{"compound": "Ti2VO5", "space_group": "Cc", "method": "r2SCAN+U", "mass per unit volume [g/cm³]": 4.41, "formation energy with respect to competing phases [meV atom⁻¹]": 29}
{"compound": "AgZn2InTe4", "space_group": "I-42m", "method": "r2SCAN+rVV10", "mass per unit volume [g/cm³]": 5.85, "formation energy with respect to competing phases [meV atom⁻¹]": 10, "cohesive energy (E_coh) [eV/atom]": 2.82}
{"compound": "Zr4PdGa", "space_group": "P4/mcc", "method": "DFT (r2SCAN)", "mass per unit volume [g/cm³]": 7.37, "formation energy with respect to competing phases [meV atom⁻¹]": 17, "cohesive energy (E_coh) [eV/atom]": 5.44, "total density of states (TDOS) at E_F [per eV per atom]": 0.73}
{"compound": "PrCo2Ge2", "space_group": "I4/mmm", "system": "non-spin-polarized", "method": "DFT (r2SCAN)", "mass per unit volume [g/cm³]": 8.10, "total density of states (TDOS) at E_F [per eV per atom]": 0.53}
{"compound": "lead monoxide (PbO)", "space_group": "P4/nmm", "method": "r2SCAN+U", "mass per unit volume [g/cm³]": 8.74, "measured": "density = 9.14 g/cm³ (litharge, printed as specific gravity)"}
{"compound": "ScMn2Al5", "space_group": "I4/mmm", "system": "non-spin-polarized", "method": "DFT (r2SCAN)", "mass per unit volume [g/cm³]": 4.07, "cohesive energy (E_coh) [eV/atom]": 3.70, "total density of states (TDOS) at E_F [per eV per atom]": 0.456}
{"compound": "ScNiGa", "space_group": "C2/m", "method": "DFT (r2SCAN)", "mass per unit volume [g/cm³]": 6.12, "formation energy with respect to competing phases [meV atom⁻¹]": 54, "cohesive energy (E_coh) [eV/atom]": 4.47, "total density of states (TDOS) at E_F [per eV per atom]": 0.61}
{"compound": "Bi7Cu16TaO32", "space_group": "C2", "method": "r2SCAN+U", "mass per unit volume [g/cm³]": 8.28, "formation energy with respect to competing phases [meV atom⁻¹]": 42}
{"compound": "Mg8Hg3PdS12", "space_group": "P1", "method": "DFT (r2SCAN)", "mass per unit volume [g/cm³]": 3.83, "formation energy with respect to competing phases [meV atom⁻¹]": 107, "cohesive energy (E_coh) [eV/atom]": 3.39}
{"compound": "Ca16Mg7MoBi16", "space_group": "P1", "method": "r2SCAN+rVV10", "mass per unit volume [g/cm³]": 5.75, "formation energy with respect to competing phases [meV atom⁻¹]": 61, "cohesive energy (E_coh) [eV/atom]": 3.19, "total density of states (TDOS) at E_F [per eV per atom]": 0.00}
{"compound": "CdTa2O6", "space_group": "Pbcn", "method": "DFT (r2SCAN)", "mass per unit volume [g/cm³]": 8.44, "formation energy with respect to competing phases [meV atom⁻¹]": -13, "cohesive energy (E_coh) [eV/atom]": 6.53}
{"compound": "CuHgGaTe3", "space_group": "Cm", "method": "r2SCAN+rVV10", "mass per unit volume [g/cm³]": 6.75, "formation energy with respect to competing phases [meV atom⁻¹]": 12, "cohesive energy (E_coh) [eV/atom]": 2.81, "total density of states (TDOS) at E_F [per eV per atom]": 0.00}